| compound | case | method | remark | result |
|---|---|---|---|---|
| amorphous InGaZnO4 of low density (4.75 g/cm³) | H atom (neighbours Zn at 1.80 Å (which has 3 O), In at 1.95 Å (5 O), Zn at 2.07 Å (3 O); nearest O at 2.66 and 2.77 Å; H at 2.17 Å) at an O vacancy holding two H (charge +1; as two H on metals; the missing O was bonded to 1 In and 3 Zn; nearest metals Zn at 1.8 Å, In at 2.0 Å, Zn at 2.1 Å, Zn at 3.0 Å and Zn at 3.1 Å) | r²SCAN | a learned potential made the glass; the structure isn't a minimum in HSE06; this form is never the stable one in HSE06 | isotropic ¹H HFCC 171 MHz; ¹H HFCC (smallest-magnitude principal component) 166 MHz; ¹H A-tensor principal value (middle by absolute value) 169 MHz; ¹H A-tensor principal value (largest by absolute value) 177 MHz |
| InAs (F-43m) at a substitutional Be doping level of 6.6×10²⁰ cm⁻³ (In-site dopant fraction x = 3.7%) | periodic array of neutral dopants, at the undoped r2SCAN+rVV10 lattice, no spin-orbit coupling | HSE06 on r²SCAN geometries | this method missed its lab check | Burstein–Moss shift ΔEBM (undoped host, rigid bands, same hole concentration) 0.414 eV; optical hole mass with EF shifted rigidly in the undoped host bands to give the same hole count 0.457 mₑ; bare plasma frequency ωp of the pristine host under rigid-band p-type doping to the same carrier density 1.41 eV |
| P4mm BaTiO3(001) ferroelectric capacitor with SrO-terminated SrRuO3(001) top and bottom electrodes in short circuit | 17 cation planes thick, ending in TiO2, at -1% biaxial strain, cubic perovskite SrRuO3 strained to fit the film, abrupt single-domain model | r²SCAN+rVV10 | not checked against measurements; a band edge is near the Fermi level in r2SCAN+rVV10, so carriers may spill into the film | zero-field out-of-plane polarisation of the structure at the centre of the film 28.5 μC/cm² |
| Ge(100)-p(2×2) (clean, buckled dimers) | In atom (in C2H6In; bonded to 2 C, and to Ge of the surface) of reacted InMe3 (split into C2H6In (on Ge) and CH3 (on Ge)), coverage 0.78 per nm² | HSE06 ΔSCF on r²SCAN+rVV10 geometries | its lab check passed, but had no case like this; its calibration, in a metal, may not carry over; other products may be lower | In 3d5/2 binding energy (referenced to the vacuum level of the adsorbate-free surface, calibrated to one measured line) 449.25 eV |
| Al(CH3CH(CH3)O)I adsorbed on Al-terminated γ-TiAl(110) | - | rev-vdW-DF2 | - | shortest adsorbate-to-substrate Al–Ti bond distance 2.60 angstrom; shortest bond from adsorbate Al to surface Al 2.74 angstrom; shortest adsorbate-to-substrate O–Al bond distance 1.92 angstrom; carbon–carbon bond length in the adsorbate 1.52 angstrom; Al-O bond length of the adsorbed species 1.85 angstrom; C-O bond length of the adsorbed species 1.47 angstrom |
| gas-phase dissociative ionization e⁻ + GeMe3(NMe2) → GeMe2(NMe2)⁺ + CH3 + 2 e⁻ | - | r²SCAN-D4//ωB97X-D3(BJ) | not checked against measurements | Eth (thermochemical, 0 K) 8.75 eV |
| Mo(110), with half a layer of O in threefold hollows (2×1) versus amorphous SiO2 with 4.1 OH per nm² | initial uptake of RuO4 with no inhibitor, precursor at 10 Pa | transition-state theory on rev-vdW-DF2//r²SCAN+rVV10 (no better than guessing on published processes) | this method missed its lab check on sticking probabilities; first steps on ideal surfaces, not a film's selectivity; one patch of a glass that a learned potential made; the limits are for a further step that takes 1 s or no time; the slab has a lower form; this approach missed its lab check on selectivity; uptake on O-covered Mo may be too high | lower limit of log10 of the uptake rate on O-covered Mo over that on SiO2 (150 °C) 12.2; lower limit of log10 of the uptake rate on O-covered Mo over that on SiO2 (250 °C) 10.7; lower limit of log10 of the uptake rate on O-covered Mo over that on SiO2 (350 °C) 9.6; upper limit of log10 of the uptake rate on O-covered Mo over that on SiO2 (150 °C) 24.7; upper limit of log10 of the uptake rate on O-covered Mo over that on SiO2 (250 °C) 23.1; upper limit of log10 of the uptake rate on O-covered Mo over that on SiO2 (350 °C) 21.9 |
| porous organosilicate glass (SiCOH) with two methyl groups to three Si (modelled as Si27C18O45H54) | one NH3 molecule, at one cell's bottleneck, centred 2.65 Å from the nearest atom of the undisturbed glass, closest contact N to H 2.60 Å, at the transition state | r²SCAN+rVV10 | the glass is a bond-switching model | atoms-in-molecules (AIM) net molecular charge 0.01 e; largest bond distance within the molecule 1.019 angstrom; largest shift in position of a host atom 0.08 angstrom; strain energy E_strain of the host glass 0.01 eV |
| the gas-phase abstraction HfCl4 + SiCl3 → HfCl3 + SiCl4 | - | transition-state theory with Eckart tunneling on PW6B95-D3(BJ)//ωB97X-D3(BJ) | not checked against measurements; strong spin-orbit coupling is left out | log10 rate constant (cm3 molecule-1 s-1, 100 °C, high-P limit) -18.4; log10 rate constant (cm3 molecule-1 s-1, 200 °C, high-P limit) -17.6; log10 rate constant (cm3 molecule-1 s-1, 300 °C, high-P limit) -17.1; log10 rate constant (cm3 molecule-1 s-1, 400 °C, high-P limit) -16.8 |
| Ta(NMe2)5 adsorbed on bare rutile SnO2(110) | coverage 0.78 per nm², intact | r²SCAN+rVV10 | partly dissociated, with a bond stretched by over 18%; the gap nearly closes, so it's sensitive to the cell and method | shortest N(adsorbate)-Sn(surface) bond length 2.29 angstrom; shortest Ta(adsorbate)-O(surface) bond length 2.12 angstrom; largest change in d(Ta–N) from the free to the adsorbed molecule 0.472 angstrom; largest change in d(C–N) from the free to the adsorbed molecule 0.037 angstrom; largest change in d(C–H) from the free to the adsorbed molecule -0.016 angstrom |
| clean (001) face of TiSi2 in the C54 structure | surface Ti atom (bonded to 7 Si, and to F of the adsorbate; 0.2 Å above the adsorbate-free surface's top heavy atom; one of 2 alike) beside reacted XeF2 (split into Xe (on Ti) and 2 × F (on Ti)), coverage 0.64 per nm² | r²SCAN+rVV10 | the thin slab distorts; the surface is metastable, as it has a lower form; other products may be lower | minimum bond distance r_min(Ti–Si) 2.64 angstrom; longest Ti–Si bond 2.85 angstrom; d(Ti–F_ads) 1.79 angstrom |
| amorphous In-Ga-Zn oxide (In:Ga:Zn = 2:2:1) | O atom (bonded to 1 Ga and 2 Zn at 1.82 to 1.94 Å), defect-free, quenched sample 8 | LAK on r²SCAN geometries | such values missed their lab check; a learned potential made the glass | ¹⁷O quadrupolar coupling constant C_Q 4.29 MHz |